First-principles data

Sr6Se2TeS3 (Cm); PBEsol (remark: doubtful: it relaxed to a cell whose proportions differ from the given one's by over 8%); atomic volume: 29.1 Å3/atom